Simulation summary

Within rev-vdW-DF2, the band of the wag of BH2 bonded to two Ge (one mode per cell) at the reacting site after the step B2H6(g) → BH3* + BH3(g) (at two bonded surface atoms (bare Ge and bare Ge)) on otherwise H-saturated Ge(110) surface (1.4 nm² per periodic cell) (remark: the product may have lower forms) is found to have a harmonic frequency of 629 cm⁻¹.
the reaction Zr(N(CH3)2)3Cp(g) + 2 SiHCl3(g) + 3 H2(g) → ZrSi2(s) + 3 CH3NCH2(g) + 5/2 C2H4(g) + 6 HCl(g) was studied in rev-vdW-DF2 (remark: this method missed its lab check, putting depositions too far uphill), where its reaction energy (electronic) equals 8.46 eV, its free energy change of the reaction at 200 °C, 1 bar of each gas equals 4.13 eV, its free energy change of the reaction at 300 °C, 1 bar of each gas equals 3.28 eV and its free energy change of the reaction at 400 °C, 1 bar of each gas equals 2.43 eV.
the short-circuited TiN(111)/Pca2_1-ZrO2(001)/TiN(111) heterostructure with each electrode terminated by its Ti plane (8 cation planes thick, rock-salt TiN strained to fit the film, abrupt single-domain model, polarization counted from cubic fluorite, with 1/2 O removed and 1/2 F added for each outermost cation at its top interface, polarized away from the top interface) was studied in r²SCAN+rVV10 (remark: not checked against measurements; a band edge is near the Fermi level in r2SCAN+rVV10, so carriers may spill into the film), where its P⊥(mid-film)/P⊥(bulk) equals 88 %.
Within r²SCAN+rVV10, SnS-type Ge2SSe monolayer, GeS side up and GeSe side down (uniform polarization switching, lattice not relaxed, at the highest-energy point of the path) (remark: not checked against measurements) is found to have a shortest Ge-S bond distance (Ge coordination number 5) of 2.35 angstrom, a max. Ge-S distance (Ge CN = 5) of 3.31 angstrom, a shortest Ge-Se bond distance (Ge coordination number 5) of 2.46 angstrom and a max. Ge-Se distance (Ge CN = 5) of 3.34 angstrom.
An O atom (in C5MoO5; bonded to C and Mo) of reacted Mo(CO)6 (split into C5MoO5 (on Pd) and CO (on Pd)) on clean Pd(111) (adsorbate coverage of 0.95 per nm²) was studied in RPBE ΔSCF on r²SCAN+rVV10 geometries (remark: its lab check passed, but had no case like this; other products may be lower), where its EB(O 1s) (EF = 0, calibrated to one experimental line) equals 531.10 eV.
The Si–vacancy complex (Si_In–V_P) in indium phosphide (charge 0, Cs symmetry, local vibrational mode: the 2nd highest of 6) was studied in PBEsol at r²SCAN's lattice, where its harmonic mode frequency ω (64-site supercell, Brillouin zone sampled at one point) equals 365 cm⁻¹.
polar Pca2₁ HfO2 containing Mg on 6.25% of cation sites together with compensating O-site vacancies on 3.12% of O sites (-2% biaxial strain relative to the polar phase's (111) plane, lowest-energy orientation for this phase, one Hf30Mg2O62 SQS cell) was studied in LDA (remark: not checked against measurements), where its ΔE vs. polar Pca21 film equals 0.0 meV per formula unit.
Within GGA-PBEsol, Nb diffusion along the Σ7 (21-30)[0001] symmetric tilt grain boundary in hcp Ru (remark: the same calculation in r2SCAN missed its lab check) is found to have a segregation energy from the energetically most favorable site in bulk ruthenium (negative if exothermic) of -1.23 eV.
the gas-phase ligand exchange TaBr5 + BCl3 → TaBr4Cl + BBrCl2 was studied in PW6B95-D3(BJ)//ωB97X-D3(BJ) (remark: not checked against measurements), where its TS enthalpy at 298 K relative to separated reactants (singlet pathway, step 2 of 2) equals 6.6 kJ mol⁻¹.
Within harmonic transition-state theory on rev-vdW-DF2, the reaction SiH3N(CH3)2* → N(CH3)2* + SiH3* on Si-terminated TaSi2(10-12) precovered with 6.5 I per nm² (1.53 nm² cell) (remark: this method missed its lab check on clean surfaces' barriers; the surface itself rearranges; an adsorbed state may be short-lived; it may split as it lands; the layer rearranges into a higher form than its reference, and a lower one may exist; the search may have missed a lower arrangement of the layer; may be too fast, as any rise to the separated fragments isn't counted) is found to have a log₁₀ of the forward rate constant kf (s⁻¹) at 200 °C of -20.8, a log₁₀ of the forward rate constant kf (s⁻¹) at 300 °C of -15.5 and a log₁₀ of the forward rate constant kf (s⁻¹) at 400 °C of -11.9.
An O atom (neighbours Ga at 1.95 Å (which has 3 O), Zn at 1.97 Å (4 O), Zn at 1.99 Å (4 O), Zn at 2.03 Å (3 O); 2.3 Å from the defect) at an O vacancy with one H 2.1 Å away (charge 0; as H on metal; the missing O was bonded to 1 Ga and 3 Zn; the metals nearest to the vacant site are Ga at 1.7 Å, Zn at 2.1 Å, Zn at 2.4 Å, Zn at 2.4 Å and Zn at 3.3 Å) in amorphous gallium zinc oxide with an atomic Ga:Zn ratio of 1:2 was studied in HSE06 on r²SCAN geometries (remark: a learned potential made the glass; it may ionize in a larger cell; this form is never the stable one in HSE06), where its s-orbital spin population in the atom's PAW sphere equals 0.012 electrons and its np↑ − np↓ within the atomic PAW sphere equals 0.046 electrons.
Within ωB97X-D3(BJ), the reactant complex of the gas-phase abstraction SiH3N(CH3)2 + Br → SiH2N(CH3)2 + HBr (doublet) is found to have an interatomic distance R(Si-H) for the bond cleaved during the reaction of 1.48 angstrom, a Mayer bond order of the Si–H bond broken in the reaction of 0.96, a Br–H separation for the bond created by the reaction of 3.27 angstrom and a MBO of the Br–H bond that forms in the reaction of 0.00.
Within transition-state theory on r²SCAN+rVV10, the etch step (*O)SiF3 + H2O(g) → *OH + SiF3(OH)(g) (H2O breaking the last Si-O back bond; once the site has reacted with 2 HF) on hydroxylated α-quartz SiO2(10-10) with 7.6 vicinal silanols nm⁻² (A_cell = 1.31 nm²) (remark: this method missed its lab check on barriers) is found to have a base-10 logarithm of the reaction rate in s⁻¹ per unoccupied site, starting from the gaseous reactant at 1 Torr and 250 °C of -3.6, a base-10 logarithm of the reaction rate in s⁻¹ per unoccupied site, starting from the gaseous reactant at 1 Torr and 600 °C of -1.6, a log10 of the forward rate constant (s⁻¹) at 25 °C, starting from the adsorbed reactant of -8.0, a log10 of the forward rate constant (s⁻¹) at 250 °C, starting from the adsorbed reactant of 0.5 and a log10 of the forward rate constant (s⁻¹) at 600 °C, starting from the adsorbed reactant of 4.9.
Within ωB97X-D3(BJ), the reactant complex of the gas-phase ligand exchange Sc(Me-amd)Cp2 + AlH3 → ScH(Me-amd)Cp + AlH2Cp (singlet; Me-amd: N,N'-dimethylacetamidinate) is found to have an interatomic distance R(Sc-C) for the bond cleaved during the reaction of 2.46 angstrom, a Mayer bond order of the Sc–C bond broken in the reaction of 1.89, an interatomic distance R(Al-H) for the bond cleaved during the reaction of 1.65 angstrom, a Mayer bond order of the Al–H bond broken in the reaction of 0.53, a Sc–H separation for the bond created by the reaction of 1.92 angstrom and a MBO of the Sc–H bond that forms in the reaction of 0.43.
Within ωB97M-V//ωB97X-D3(BJ), the protolytic elimination of HCl from ReCl5 + CH3OH to form Re(CH3O)Cl4 in the gas phase is found to have a ratio of the Eckart tunneling-corrected to the uncorrected rate constant for the highest TS at 100 °C of 1, a ratio of the Eckart tunneling-corrected to the uncorrected rate constant for the highest TS at 200 °C of 1, a ratio of the Eckart tunneling-corrected to the uncorrected rate constant for the highest TS at 300 °C of 1 and a ratio of the Eckart tunneling-corrected to the uncorrected rate constant for the highest TS at 400 °C of 1.
Within GGA-PBEsol, the band of the antisymmetric Hf-O stretch of OH bonded to two Hf (mixed with the symmetric Hf-O stretch of OH bonded to two Hf; bend of OH bonded to two Hf; 4 modes per cell) on hydroxylated monoclinic HfO2(001), with 7.6 bridging OH per nm² (1.1 nm² cell) (remark: such values missed their lab check in r2SCAN+rVV10; less sure, as it couples to atoms that were held) is found to have a mean harmonic wavenumber weighted by IR intensity of 505 cm⁻¹.